According to r2SCAN meta-GGA, one carbon atom introduced into the amorphous Al₆₀Ti₄₀ structure (cell-averaged, highest barrier point of the easiest cell-spanning diffusion path) (remark: a learned potential made the glass) has a distance from C to the nearest host atom of 1.97 Å and a coordination number of C of 4.3.